First-principles data

CaAuAs (space group P63/mmc)
functional: DFT-r2SCAN
ρ: 7.71 g/cm³
energy above the convex hull of competing phases: -124 meV atom⁻¹
cohesive energy: 3.78 eV atom⁻¹
N(EF): 0.03 per eV per atom

rhombohedral SrFeO₃ (space group R3̄m)
functional: r²SCAN+U
ρ: 5.18 g/cm³
energy above the convex hull of competing phases: 64 meV atom⁻¹
measured: SrFeO3 (perovskite, Pm-3m): density 5.488 g/cm³ (from unit-cell volume)

orthorhombic Rb₂Ag₂CrS₄ (space group Ibam)
functional: r²SCAN+rVV10
ρ: 4.33 g/cm³
energy above the convex hull of competing phases: 36 meV atom⁻¹
cohesive energy: 3.51 eV atom⁻¹

orthorhombic Ba₂AgNiO₄ (space group Cmmm)
functional: DFT-r2SCAN
ρ: 6.50 g/cm³
energy above the convex hull of competing phases: 123 meV atom⁻¹
cohesive energy: 4.66 eV atom⁻¹

orthorhombic WRuB (space group Cmcm)
functional: DFT-r2SCAN
ρ: 14.02 g/cm³
cohesive energy: 6.95 eV atom⁻¹
N(EF): 0.44 per eV per atom

Bi2AuO4I (space group C2/m)
functional: optB86b-vdW
ρ: 8.88 g/cm³
energy above the convex hull of competing phases: 119 meV atom⁻¹

tetragonal La₂Fe₃Co₃Ge₂ (space group P4̄m2)
functional: DFT-r2SCAN
ρ: 7.48 g/cm³
cohesive energy: 4.48 eV atom⁻¹
N(EF): 0.854 per eV per atom

triclinic Ag₂PdCl₅ (space group P1̄)
functional: DFT-r2SCAN
ρ: 4.42 g/cm³
energy above the convex hull of competing phases: 12 meV atom⁻¹
cohesive energy: 2.67 eV atom⁻¹

LiV2O5 (space group Pm)
functional: DFT-r2SCAN
ρ: 3.54 g/cm³
energy above the convex hull of competing phases: 51 meV atom⁻¹
cohesive energy: 5.68 eV atom⁻¹

Sr2VTcO6 (space group I4/m)
functional: r²SCAN+U
ρ: 5.85 g/cm³
energy above the convex hull of competing phases: 15 meV atom⁻¹

rhombohedral Cs₂Hg₃In (space group R3̄m)
functional: DFT-r2SCAN
ρ: 7.65 g/cm³
energy above the convex hull of competing phases: 75 meV atom⁻¹
cohesive energy: 1.08 eV atom⁻¹
N(EF): 0.59 per eV per atom

orthorhombic Zn₂TaN₃ (space group Cmc2₁)
functional: DFT-r2SCAN
ρ: 7.78 g/cm³
energy above the convex hull of competing phases: -107 meV atom⁻¹
cohesive energy: 4.90 eV atom⁻¹

tetragonal Fe₂CrGe (space group I4/mmm)
functional: DFT-PBE
ρ: 8.44 g/cm³
energy above the convex hull of competing phases: 69 meV atom⁻¹
cohesive energy: 4.45 eV atom⁻¹
N(EF): 0.92 per eV per atom

monoclinic Li₃BN₂ (space group C2/c)
functional: DFT-r2SCAN
ρ: 1.79 g/cm³
cohesive energy: 4.36 eV atom⁻¹
measured: Li3BN2 (α, tetragonal, P42212): density 1.75 g/cm³ (experimental density)

trigonal ordered Cs₀.₅Li₀.₅BeAs (space group P3̄m1)
functional: DFT-r2SCAN
ρ: 4.13 g/cm³
energy above the convex hull of competing phases: 76 meV atom⁻¹
cohesive energy: 3.10 eV atom⁻¹

monoclinic YScNiAl₂ (space group C2/m)
functional: DFT-r2SCAN
ρ: 4.19 g/cm³
cohesive energy: 4.49 eV atom⁻¹
N(EF): 0.58 per eV per atom